First-principles data

PBEsol at r2SCAN's lattice run on 4H-SiC (#186), interstitial F, 4H phase, -1 charge state, C_3v configuration (remark: further local modes may be missing) finished: mean F–Si distance (defect F to 3 Si neighbours) = 1.877 angstrom